First-principles data

| formula | method | first-electron relaxation energy [eV] | vertical excitation energy of the first trapped electron to the conduction band edge [eV] | E_bind [eV] |
|---|---|---|---|---|
| 4-fold vacancy next to a single Ti atom in polar HfO₂ (Δμ(O) = −2 eV) | r2SCAN (Freysoldt) | 1.03 | 3.32 | 0.407 |